DFT results

We ran TM on LaInZnTe3 (#11) and found that its harmonic mean of the directional hole effective masses is 0.487 mₑ. We ran PBEsol on Zr substituting for Pt in PtN2 (Pa-3) (1 in 8) and found that its substitutional energy is -1.88 eV. We ran OFR2 on a 2D form of As (arsenic) (#164) (2 layers) and found that its conduction band minimum below the vacuum level is 4.03 eV. We ran optB88-vdW on a thin film exposing the (010) face of ScTiGe4 (about 9 Å thick (on the ordered crystal's own axes), with Lu for the outermost Sc) and found that its work function φ is 4.15 eV. We ran PBEsol on neutral Vac(Cd) (site 2 of 2) in Cd4Sn5GeO16 (#2) (26-atom cell, from the pure elements) and found that its ΔE_f is 5.16 eV. When a 2D form of PbClI (#156) (4 layers) is calculated with r2SCAN+rVV10 (remark: doubtful), the conduction band minimum below the vacuum level is 3.72 eV. When Ca2PdCuAl4 (#38) is calculated with SOGGA11, the electronic DOS in a window of about ±0.4 eV centered on the Fermi energy is 0.392 states/eV per atom. When CdGa4Sb4S (#160) is calculated with r2SCAN, the effective mass of electrons is 0.04 mₑ.